Simulation summary

When an O atom (neighbours Ga at 1.92 Å (which has 3 O), Zn at 1.93 Å (3 O), Zn at 1.94 Å (4 O), Zn at 2.08 Å (4 O); 2.83 Å from the defect) at an O vacancy (charge 0; the missing O was bonded to 2 Ga and 1 Zn; nearest metals Ga at 1.5 Å, Ga at 1.6 Å, Zn at 1.9 Å, Zn at 3.1 Å and Ga at 3.7 Å) in amorphous InGaZnO<sub>4</sub> with a low mass density of 5.24 g cm⁻³ is calculated with LAK ΔSCF on r²SCAN geometries (remark: not checked against measurements; a learned potential made the glass), the core-level O 1s binding-energy shift (relative to its element's mean in the defect-free film) is 0.90 eV.